Computed values

two-layer pseudowollastonite (calcium metasilicate) (space group C2/c), Lu replacing Ca (LuCa) (site 2 of 2), site fraction 1/6 by r2SCAN+D3(BJ) => energy of substitution 2.1 eV
(11-20) hexagonal ordered Sc2CS0.5Se0.5 surface (space group P-6m2), 6.9-Å-thick slab by HISS+SOC => calculated VBM–CBM gap 2.0 eV
tetragonal Cs2PtCl4 (cesium tetrachloroplatinate) (space group P4/mmm) by DD-RSH-CAM => calculated widest gap in the density of states around E_F 6.587 eV, calculated energy of the lowest unoccupied state relative to the highest occupied state 6.587 eV
monoclinic ordered TaW1.5Mo0.5N3 (space group Cm), neutral O at an interstitial site (O(i)), 36-atom host supercell, chemical potentials taken from the elemental phases by TM (remark: doubtful: it includes the strain energy of another functional's geometry) => defect formation enthalpy ΔH_f 3.7 eV